DFT results

rev-vdW-DF2 run on 5-layer WS₂ slab with the stacking sequence AbA-CaC-AbA-CaC-AbA, site order: bottom to top, uppercase = anion (remark: not checked against measurements; this method probably binds layers somewhat too strongly) finished: binding energy per pair of adjacent layers = 22.54 meV/Å^2
DD-r2SCAN run on Si, N at a substitutional site adjacent to Al at a substitutional site (N_Si–Al_Si), total magnetic moment 0 μB for q = 0 and 1 μB for q = -1 (remark: such values missed their lab check) finished: PL band width W(0 K) for hole capture by the -1 state = 0.10 eV
PBEsol on r2SCAN+rVV10 geometries run on CaTiO₃ perovskite with 4 Ca→K and 4 Ti→Ta substitutions per 8 formula units, single SQS, zero stress, space group P1, pseudocubic axes with a ≤ b ≤ c (remark: not checked against measurements) finished: site-averaged aa component of the O Born effective charge tensor = -3.13 e, average O Born charge Z* parallel to b = -3.09 e, Born effective charge along c averaged over all O ions = -3.02 e
PBEsol on HSE06 geometries run on SiO2 on Si(110), interstitial H (charge +1; 0.6 Å into the Si from the interface; nearest its centre are H at 0.0 Å, Si at 1.6 Å and Si at 1.6 Å) in a stack (remark: atoms' shifts narrowly missed their lab check; one small model of the interface) finished: initial-state Si 2p binding energy shift due to the defect, for a single atom 3.2 Å from the defect centre = 0.43 eV, mean defect-induced chemical shift of the silicon 2p binding energy (initial state, 2 atoms at 3.3 Å from the defect centre) = 0.51 eV, initial-state O 1s core-electron binding energy shift (ΔCEBE) induced by the defect on one atom lying 3.7 Å from its centre, the lower in value of 2 classes at that radius = 0.29 eV, initial-state ΔBE(O 1s) due to the defect (single atom, higher ΔBE of 2 site types 3.7 Å from defect center) = 0.45 eV, initial-state Si 2p binding energy shift due to the defect, for a single atom 3.7 Å from the defect centre = 0.33 eV, initial-state O 1s binding energy shift due to the defect, for a single atom 3.9 Å from the defect centre = 0.30 eV
r2SCAN with a full core hole run on a-InGaZnO₄ cooled at a rate of 270 × 10¹² K/s, O atom (neighbours In at 2.03 Å (which has 5 O), In at 2.15 Å (5 O), In at 2.28 Å (6 O)), sample 8, generated by quenching, no defect introduced, smeared by 1 eV, energy axis anchored to the peak position measured for ZnO (remark: such values missed their lab check; a learned potential made the glass) finished: oxygen K-edge XAS onset (0.25 Mb cross-section threshold) = 530.94 eV, O K-edge XAS intensity-weighted average energy (IWAE, 528–548 eV) = 538.28 eV, X-ray absorption peak energy Ep (O K edge, 1st of 4 peaks) = 532.9 eV, energy position of oxygen K-edge XANES peak 2 of 4 = 537.7 eV, O K-edge absorption peak energy (3rd of 4 peaks) = 542.0 eV, energy of the 4th of 4 peaks in the oxygen K-edge X-ray absorption spectrum = 545.7 eV
r2SCAN ΔSCF on HSE06 geometries run on amorphous HfO2 on amorphous InGa3Zn2O8, Hf atom (bonded to 6 O at 2.04 to 2.22 Å; 5.2 Å from the defect's centre; at the interface) at an O vacancy with added N (charge +4; spin moment 1 μB; at the interface) in a stack (remark: atoms' shifts narrowly missed their lab check; one small model of the interface; the mean of any spin-split line; includes a wider rearrangement of the stack; atoms move off their sites; the frozen core made Hf's shifts 21% too large in test molecules) finished: Hf 4f CLS vs. the same atom with the defect absent = 0.88 eV
r2SCAN+rVV10 run on tetragonal SrTiO₃(001) surface with TiO₂ termination, bare to begin with, plus 2.5 adsorbed HF per nm², removal of one surface atom as SrF2(g), 1.21 nm² surface cell (remark: not checked against measurements; a rebuilt layer, which a real surface needn't reach; an upper bound) finished: energy cost of removal at the easiest site found, with any ligands abstracted from the surface = 5.18 eV
optB88-vdW//rev-vdW-DF2 run on SiH₃CH₃(ads) → SiH₂CH₃(ads) + H(ads) on NbSi₂(101̄2) (Si termination, Cl precoverage 9.1 nm⁻²), surface cell area 1.53 nm² (remark: the same calculation in rev-vdW-DF2 missed its lab check on clean surfaces' barriers; the surface itself rearranges; the layer rearranges into a higher form than its reference, and a lower one may exist; the layer rearranges into a lower form than its reference; the layer has a lower arrangement that the search missed; the search may have missed a lower arrangement of the layer; may include a further rebuilding of the surface; the barrier may be far too high, as the top wasn't joined to the reactant; getting through the layer probably has a higher barrier; no saddle, as the path falls straight to the products) finished: energy at the proposed path's maximum minus that of the non-interacting adsorbed products = 0.56 eV